hexagonal La2O3 (P-3m1), Hf on La's site next to a vacancy of La, charge -3, spin 1/2, about C1 symmetry, nucleus: La with 7 O at 2.33 to 2.75 Å, 6.8 Å from the atom with the most spin; PBEsol on HSE06 geometries (remark: not fully relaxed; probably depends on the cell's size; the isotropic part lacks core polarization); isotropic part of the ¹³⁹La hyperfine tensor 15.0 MHz; anisotropic ¹³⁹La hyperfine coupling constant b (A∥ = a + 2b) -0.29 MHz